homogeneous gas-phase protolytic reaction between SnCl2 and CH3OH producing Sn(CH3O)Cl and HCl by collision-limit rate theory on PW6B95-D3(BJ)//ωB97X-D3(BJ) (remark: the same calculation in ωB97M-V missed its lab check on rates; no saddle was found, and the real rate may be far lower) -> log10 rate constant (upper bound, cm3 molecule-1 s-1, 100 °C, high-P limit) -17.6, log10 rate constant (upper bound, cm3 molecule-1 s-1, 200 °C, high-P limit) -16.0, log10 rate constant (upper bound, cm3 molecule-1 s-1, 300 °C, high-P limit) -14.9, log10 rate constant (upper bound, cm3 molecule-1 s-1, 400 °C, high-P limit) -14.2
gas-phase ligand-exchange reaction ReCl5 + AlH3 → ReHCl4 + AlH2Cl by collision theory for hard spheres 5 Å across (remark: not checked against measurements; no saddle was found, and the real rate may be far lower; the pair may be trapped as a complex) -> log10 rate constant (upper bound, cm3 molecule-1 s-1, 100 °C, high-P limit) -9.4, log10 rate constant (upper bound, cm3 molecule-1 s-1, 200 °C, high-P limit) -9.3, log10 rate constant (upper bound, cm3 molecule-1 s-1, 300 °C, high-P limit) -9.3, log10 rate constant (upper bound, cm3 molecule-1 s-1, 400 °C, high-P limit) -9.2
gas-phase ligand-exchange reaction CuI + AlCl3 → CuCl + AlCl2I by collision-limit rate theory on CCSD(T)//ωB97X-D3(BJ) (remark: not checked against measurements; no saddle was found, and the real rate may be far lower; the pair may be trapped as a complex) -> log10 rate constant (upper bound, cm3 molecule-1 s-1, 100 °C, high-P limit) -16.5, log10 rate constant (upper bound, cm3 molecule-1 s-1, 200 °C, high-P limit) -14.9, log10 rate constant (upper bound, cm3 molecule-1 s-1, 300 °C, high-P limit) -13.9, log10 rate constant (upper bound, cm3 molecule-1 s-1, 400 °C, high-P limit) -13.1
the gas-phase ligand exchange ZrF4 + Zn(C2H5)2 → Zr(C2H5)F3 + Zn(C2H5)F by collision-limit rate theory on ωB97M-V//ωB97X-D3(BJ) (remark: not checked against measurements; no saddle was found, and the real rate may be far lower) -> log10 rate constant (upper bound, cm3 molecule-1 s-1, 100 °C, high-P limit) -22.8, log10 rate constant (upper bound, cm3 molecule-1 s-1, 200 °C, high-P limit) -19.8, log10 rate constant (upper bound, cm3 molecule-1 s-1, 300 °C, high-P limit) -17.7, log10 rate constant (upper bound, cm3 molecule-1 s-1, 400 °C, high-P limit) -16.3